Simulation summary

a dielectric-dependent hybrid + SOC run on SrZr0.25Ti0.75O3/KNbO3 on SrTiO3(001) (remark: this method failed a lab check: barrier for electrons) finished: CBO (KNbO3 − SrZr0.25Ti0.75O3) = -0.662 eV
HSE06 + SOC run on Si/Si0.5625Ge0.4375 on Si(001) finished: CBO (Si0.5625Ge0.4375 − Si) = 0.149 eV, VBO (Si − Si0.5625Ge0.4375) = -0.456 eV, calculated bandgap of Si = 1.12 eV, calculated bandgap of Si0.5625Ge0.4375 = 0.816 eV
HSE06 + SOC run on HgCdSe (Hg fraction 0.1875)/ZnTe heterojunction, coherently strained to (001)-oriented GaSb finished: CBO (ZnTe − Hg0.1875Cd0.8125Se) = 1.57 eV, VBO (Hg0.1875Cd0.8125Se − ZnTe) = -0.644 eV, calculated bandgap of Hg0.1875Cd0.8125Se = 1.04 eV, calculated bandgap of ZnTe = 1.96 eV
HSE06 + SOC run on GaAs0.8125P0.1875/Al0.3125Ga0.6875As on GaAs(110) finished: CBO (Al0.3125Ga0.6875As − GaAs0.8125P0.1875) = 0.172 eV, VBO (GaAs0.8125P0.1875 − Al0.3125Ga0.6875As) = 0.114 eV, calculated bandgap of GaAs0.8125P0.1875 = 1.43 eV, calculated bandgap of Al0.3125Ga0.6875As = 1.72 eV
a dielectric-dependent hybrid + SOC run on PbZrO3/Ba0.5Pb0.5ZrO3 heterojunction, coherently strained to (001)-oriented Ba0.5Pb0.5ZrO3 (remark: this method failed a lab check: barrier for electrons) finished: CBO (Ba0.5Pb0.5ZrO3 − PbZrO3) = 0.800 eV
HSE06 + SOC run on GaAs/In0.4375Ga0.5625P on GaAs(001) finished: CBO (In0.4375Ga0.5625P − GaAs) = 0.191 eV, VBO (GaAs − In0.4375Ga0.5625P) = 0.460 eV, calculated bandgap of GaAs = 1.30 eV, calculated bandgap of In0.4375Ga0.5625P = 1.95 eV
HSE06 + SOC run on MgSSe (Se fraction 0.0625)/HgZnSe (Hg fraction 0.3125) heterojunction, coherently strained to (001)-oriented InP finished: CBO (Hg0.3125Zn0.6875Se − MgS0.9375Se0.0625) = -1.47 eV, VBO (MgS0.9375Se0.0625 − Hg0.3125Zn0.6875Se) = -1.43 eV, calculated bandgap of MgS0.9375Se0.0625 = 4.12 eV, calculated bandgap of Hg0.3125Zn0.6875Se = 1.21 eV
HSE06 + SOC run on In0.1875Al0.125Ga0.6875As/In0.1875Al0.5Ga0.3125As0.8125Sb0.1875 on GaAs(001) finished: CBO (In0.1875Al0.5Ga0.3125As0.8125Sb0.1875 − In0.1875Al0.125Ga0.6875As) = 0.341 eV, VBO (In0.1875Al0.125Ga0.6875As − In0.1875Al0.5Ga0.3125As0.8125Sb0.1875) = -0.0902 eV, calculated bandgap of In0.1875Al0.125Ga0.6875As = 1.23 eV, calculated bandgap of In0.1875Al0.5Ga0.3125As0.8125Sb0.1875 = 1.48 eV